Calculated properties

PBEsol ΔSCF on r²SCAN+rVV10 geometries predicts that a C atom (in C4H10AlO4; bonded to 3 H and Al) of the adsorbed product of the step O-AlMe(OiPr)* + O3 → O-AlMe(OCMe2-OOOH)* (earlier: AlMe2(OiPr) monomer binds at O-H and loses Me as CH4) on α-cristobalite SiO2(101) with 4.9 single silanols per nm² (coverage 0.61 per nm²) (remark: its lab check passed, but had no case like this; the product may have lower forms) has a core-level C 1s binding energy (from the vacuum level of the adsorbate-free surface, calibrated to one measured line) of 289.01 eV.